Crystal; Space group; System; Functional; Remark; Result; experiment
CdSn5O6; Pm; sheet, 1 layer; LDA; doubtful: it includes the strain energy of another functional's geometry; formation energy -1.16 eV per atom; -
PbS2Sn; Amm2; sheet, 3L; HSE06@PBE; doubtful; theoretical smallest direct gap 0.918 eV; -
MgSb2; P21/m; (010) surface plane, 10.1-Å-thick slab; GGA-PBE; -; surface energy 0.39 J/m²; -
ordered MgSe0.5Te0.5; Pmn21; -; GGA-PBEsol; -; formation energy -1.01 eV per atom; -
ordered Na0.5Li0.5Ta0.5Nb0.5O3; R3; -; SevenNet-0 (machine-learned potential); -; elastic Debye temperature 434.2 K; -
rock-salt HfC; Fm-3m; -; GGA-PBE; doubtful: it includes the strain energy of another functional's geometry; formation energy -0.96 eV per atom; formation enthalpy -218.8 kJ/mol, or -1.134 eV/atom (cubic, 298 K)
ordered GeS0.25Te0.75; Pm; -; r2SCAN+rVV10; doubtful: the gap is so narrow that the bands may be inverted; hole mass (harmonic mean over directions) 0.115 m_e; -
NSr2; R-3m; -; GGA-PBEsol; -; "density of states within about 0.2 eV of the Fermi level 0.330 states/eV per atom; mean Fermi velocity 4.591 10⁵ m/s"; -
zincblende AlSb; -; (110) surface plane, 8.7-Å-thick slab; RPBE; doubtful: it includes the strain energy of another functional's geometry; surface energy 0.45 J/m²; -
ordered Mg0.5Cd0.5O; P4/mmm; (110) surface plane, 9.2-Å-thick slab; GGA-PBE; -; surface energy 0.47 J/m²; -
MgO; Fm-3m; Sb incorporated on the Mg sublattice (SbMg), on 1 of 16 sublattice sites; GGA-PBEsol; -; "lattice constant a 4.301 Å; mean distance from the doped site to its 6 nearest neighbours 2.315 Å; change in volume per atom 6.650 %"; -
AsBrZr; P3m1; sheet, number of layers: 1; GGA-PBEsol; doubtful; ionization energy 6.08 eV; -